Simulation summary

Q: What does r²SCAN+U+rVV10 give for TlFe(CO₃)(SeO₃) (P1)?
A: The modulus of elasticity in shear is 27 GPa and the Young modulus is 70 GPa.

Q: What does r²SCAN give for MgMoN₂ (P-6m2)?
A: The bulk modulus B0 is 260 GPa.

Q: What does r²SCAN give for Si₁₅C₁₇ (P-42m)?
A: The formation enthalpy is -0.18 eV per atom.

Task: estimate the r²SCAN result for Na₇O₂(PO₄) (P2₁).
Answer: bulk modulus B0 51 GPa

Task: estimate the GGA-PBEsol result for ZrNbNi₆ (Cmmm).
Answer: volume per atom 12.3 Å³ per atom

Task: estimate the r²SCAN result for Y₆In₂HfN₉ (P-31m).
Answer: calculated density 7.14 g/cm^3, formation energy with respect to competing phases 85 meV/atom, cohesive energy (E_coh) 5.87 eV per atom and electronic density of states at the Fermi level N(EF) 0.13 per eV per atom

Q: What does r²SCAN give for Fe₁₃Cu₂Si₄ (R-3m)?
A: The calculated density is 7.44 g/cm^3, the formation energy with respect to competing phases is 38 meV/atom, the cohesive energy (E_coh) is 4.72 eV per atom and the electronic density of states at the Fermi level N(EF) is 0.55 per eV per atom.

Q: What does r²SCAN+rVV10 give for LiZn₃InS₅ (P1)?
A: The formation enthalpy is -1.02 eV per atom.